Simulation summary

hafnium tungsten oxide (HfWO₄) in P1̄ by DFT (r2SCAN) => average DOS within approximately ±0.4 eV of the Fermi level 0.457 states/eV per atom
alpha-WSi₂, substitutional Ni on the Si site (NiSi), 25% Ni doping, -3.6% biaxial strain in the (001) plane by revPBE => average DOS within approximately ±0.4 eV of the Fermi level 0.782 states/eV per atom
Cu-Pt-Al compound CuPtAl₆ in P4/mmm by DFT (LDA) => average DOS within approximately ±0.4 eV of the Fermi level 0.368 states/eV per atom
GeSiC in P3m1, neutral C-on-Ge antisite defect (CGe) (next to 4 C), 24-atom host supercell by DFT-PBEsol => average DOS within approximately ±0.4 eV of the Fermi level 0.216 states/eV per atom
V₂Si₃C₅ in P3m1 by DFT (LDA) => average DOS within approximately ±0.4 eV of the Fermi level 0.408 states/eV per atom, maximum local spin moment 0.000 μB
Ti₄GeSi₇ in C2, neutral Ge-on-Ti antisite defect (GeTi) (site 1 of 3), 24-atom host supercell by DFT-PBEsol => average DOS within approximately ±0.4 eV of the Fermi level 0.397 states/eV per atom
niobium tungsten sulfide (NbWS₄) in P6̄m2 by vdW-DF => average DOS within approximately ±0.4 eV of the Fermi level 0.367 states/eV per atom
Pd-Au-Sn compound PdAuSn₈ in C2 by DFT (r2SCAN) => average DOS within approximately ±0.4 eV of the Fermi level 0.384 states/eV per atom
titanium cobalt germanide (TiCoGe) in P6̄2m by AM05 => average DOS within approximately ±0.4 eV of the Fermi level 0.789 states/eV per atom, maximum local spin moment 0.001 μB
WC-type NbN in P6̄m2 by DFT-PBE => average DOS within approximately ±0.4 eV of the Fermi level 0.125 states/eV per atom
Ni₄GeSi₃ in R3, substitutional Fe on the Ni site (FeNi) (next to 1 Ge, 6 Ni and 6 Si), with 12.5% iron by DFT (r2SCAN) => average DOS within approximately ±0.4 eV of the Fermi level 0.328 states/eV per atom
hafnium germanide (Hf₃Ge₂) in P4/mbm, substitutional Mo on the Hf site (MoHf) (6-fold site), 1 of 18 replaced by DFT (LDA) => average DOS within approximately ±0.4 eV of the Fermi level 0.601 states/eV per atom
Au-Cu-Sn compound AuCuSn₈ in C222, substitutional Sb on the Sn site (SbSn) (site 2 of 2), with 4.17% antimony by revPBE => average DOS within approximately ±0.4 eV of the Fermi level 0.392 states/eV per atom
cobalt ruthenium nickel silicide (CoRuNi₃Si₁₀) in Imm2 by SCAN => average DOS within approximately ±0.4 eV of the Fermi level 0.210 states/eV per atom
HfV2H4 in I41/a by BLYP => average DOS within approximately ±0.4 eV of the Fermi level 0.515 states/eV per atom
Cu-Au-Ag-Sn compound CuAuAgSn in F4̄3m by DFT-PBEsol => average DOS within approximately ±0.4 eV of the Fermi level 0.245 states/eV per atom, E_mix (ref. Cu₂AgSn and Au₂AgSn, both Fm3̄m) 29.93 meV per atom